DFT results

With r2SCAN meta-GGA, we obtain for Al2CaO7Sb2 in R32 a net moment of 0.00 μB/atom. Calculations on GeS2Tl in Pnma with r2SCAN+rVV10 yield a net moment of 0.00 μB/atom.